Task: estimate the ωB97M-V//ωB97X-D3(BJ) result for the gas-phase dissociation Al(SiH3)Cl⁺ → AlCl + SiH3⁺ (remark: not checked against measurements).
Answer: 0 K dissociation energy 2.17 eV

Q: What does ωB97M-V//ωB97X-D3(BJ) give for the reaction TiOI⁺(g) → TiI⁺(g) + O(g) (remark: not checked against measurements; unsure, as CCSD(T) disagrees)?
A: The 0 K dissociation energy is 5.64 eV.

Q: What does ωB97M-V//ωB97X-D3(BJ) give for the gas-phase dissociation Ti(OMe)3(SMe)⁻ → Ti(OMe)3⁻ + SMe (remark: not checked against measurements)?
A: The 0 K dissociation energy is 3.70 eV.

Q: What does ωB97M-V//ωB97X-D3(BJ) give for the gas-phase dissociation dmamp⁻ → (CH3)2NCH2C(O)CH3 + CH3⁻ (parent molecule: 1-dimethylamino-2-methyl-2-propoxyl radical) (remark: not checked against measurements)?
A: The 0 K dissociation energy is 2.06 eV.

Q: What does ωB97M-V//ωB97X-D3(BJ) give for the gas-phase dissociation ScHEt2⁺ → ScEt2⁺ (rearranged) + H (remark: not checked against measurements)?
A: The 0 K dissociation energy is 0.95 eV.

Task: estimate the ωB97M-V//ωB97X-D3(BJ) result for the gas-phase dissociation SnCpMe3⁻ (rearranged) → SnCpMe2⁻ (rearranged) + CH3 (remark: not checked against measurements).
Answer: 0 K dissociation energy 0.85 eV

Task: estimate the ωB97M-V//ωB97X-D3(BJ) result for Br atom loss from gas-phase WBr2⁻ to give WBr⁻ (remark: not checked against measurements; includes a large, rough spin-orbit shift; a ground state's spin is unsure).
Answer: 0 K dissociation energy 4.11 eV

Q: What does ωB97M-V//ωB97X-D3(BJ) give for the gas-phase dissociation BHBr⁻ → BH + Br⁻ (remark: not checked against measurements)?
A: The 0 K dissociation energy is 1.24 eV.